Calculated properties

| formula | space group | system | functional | formation energy [eV] |
|---|---|---|---|---|
| ScMnAl | Imma | neutral Mn vacancy, Mn-rich | DFT-r2SCAN | 1.75 |
| Co3Sn2 | Pnma | neutral Co vacancy, site 4c at 0.09 0.25 0.12, Co-rich | DFT-r2SCAN | -0.37 |
| double perovskite Ba2NiMoO6 | Fm-3m | neutral Ni monovacancy (VNi), Ni-rich | r2SCAN+U | 4.40 |
| orthorhombic Ba1 Ge1 O3 | P2_12_12_1 | neutral O monovacancy (VO), 4a site (0.24, 0.62, 0.68), O-rich conditions | DFT-r2SCAN | 3.54 |
| monoclinic NbTe2 | - | neutral Te monovacancy (VTe), under Te-rich conditions, 4i site with fractional coordinates 0.3, 0, 0.38 | r2SCAN+rVV10 | 2.21 |
| hexagonal Fe1 Sb2 Zr6 | P-62m | neutral Sb monovacancy (VSb), Sb-rich | DFT-r2SCAN | 4.50 |
| tetragonal Ba1 Cu1 F1 Te1 | P4/nmm | neutral Ba monovacancy (VBa), Ba-rich | DFT-r2SCAN | 4.78 |
| triclinic CaSi2O5 | - | neutral Ca monovacancy (VCa), under Ca-rich conditions, 2i site with fractional coordinates 0.11, 0.53, 0.21 | DFT-r2SCAN | 10.40 |